We ran PET-OMAD-S (machine-learned potential) on hexagonal AlIn2As3 (P6322) and found that its heat of formation is -0.05 eV/atom.
When CaAg2In (Fm-3m) is calculated with vdW-DF-cx, the heat of formation is -0.31 eV/atom.
When orthorhombic ordered HfSn0.5Si0.5O4 (Cmm2) is calculated with LAK (remark: doubtful: it includes the strain energy of another functional's geometry), the heat of formation is -3.07 eV/atom.
When trigonal InSb3N2As2 (P3m1) is calculated with PET-MAD-S 1.6 (machine-learned potential), the heat of formation is 0.37 eV/atom.
We ran mBEEF on monoclinic YLuSi2O7 (C2) and found that its heat of formation is -3.56 eV/atom.
We ran DFT (r2SCAN) on Sc2HfO5 (Cmcm) and found that its heat of formation is -3.83 eV/atom.
We ran DFT-PBEsol on Ga2AsSb (Pmm2) and found that its heat of formation is -0.19 eV/atom.
We ran MACE-MPA-0 (machine-learned potential) on rhombohedral ordered ZnS0.25Se0.25Te0.5 (R3m) and found that its heat of formation is -0.58 eV/atom.
When L12 VNi3 (Pm-3m) is calculated with DFT (r2SCAN), the heat of formation is -0.15 eV/atom.
When K4Be4AsP3 (Imm2) is calculated with hybrid DFT (HSE06), the heat of formation is -0.49 eV/atom.
We ran DFT-PBEsol on trigonal LiSrRhF6 (P312) and found that its heat of formation is -2.67 eV/atom.
When cubic ScZrRh2 (Fm-3m) is calculated with SevenNet-l3i5 (machine-learned potential), the heat of formation is -0.92 eV/atom.
We ran r²SCAN+D4 on tetragonal Au2AlBSe4 (I-4) and found that its heat of formation is -0.25 eV/atom.
When VRuCoSi3 (R3m) is calculated with SevenNet-0 (machine-learned potential), the heat of formation is -0.35 eV/atom.
We ran hybrid DFT (HSE06) on tetragonal Ir2Pt (I4/mmm) and found that its heat of formation is 0.05 eV/atom.
When KRb3Br2Cl2F4 (Amm2) is calculated with DFT-PBEsol, the heat of formation is -1.88 eV/atom.
When tetragonal B2CS (I-42d) is calculated with DFT-PBEsol, the heat of formation is -0.24 eV/atom.
When rhombohedral SrLa2SnO6 (R3) is calculated with DFT-PBEsol, the heat of formation is -2.82 eV/atom.
When MnMoAl (P4/nmm) is calculated with WC (remark: doubtful: it includes the strain energy of another functional's geometry), the heat of formation is -0.11 eV/atom.
When monoclinic Sc4AsP2Bi (P2/m) is calculated with r²SCAN+rVV10 (remark: doubtful: it includes the strain energy of another functional's geometry), the heat of formation is -1.42 eV/atom.
We ran OFR2 on rhombohedral Mg3AlGaO6 (R3m) and found that its heat of formation is -2.53 eV/atom.
When Zn2Cd5Te7 (Imm2) is calculated with DFT-PBEsol, the heat of formation is -0.38 eV/atom.
We ran DFT-PBEsol on tetragonal Ag2LiAsTe4 (I-4) and found that its heat of formation is -0.09 eV/atom.
We ran DFT-PBEsol on MgZrPdZn (F-43m) and found that its heat of formation is -0.49 eV/atom.